Simulation summary

formula  space group  functional  result
MgMoTeO6  P2_12_12  r2SCAN+rVV10  calculated 1L band gap 3.45 eV; calculated monolayer direct band gap 3.60 eV; calculated monolayer band gap with spin-orbit coupling 3.44 eV
Bi4As2S3  P-3m1  DFT-HSE06  calculated 1L band gap 0.93 eV